formula  symmetry  method  magnetic moment [μB/atom]
orthorhombic LuIrAl intermetallic  Pnma  DFT (r2SCAN)  0.00
hexagonal Zr5Ge3C  P63/mcm  DFT (r2SCAN)  0.00
LiTiPt2  I4/mmm  DFT (r2SCAN)  0.00
Ga4SnTeSe3  Pa-3  r²SCAN+rVV10  0.00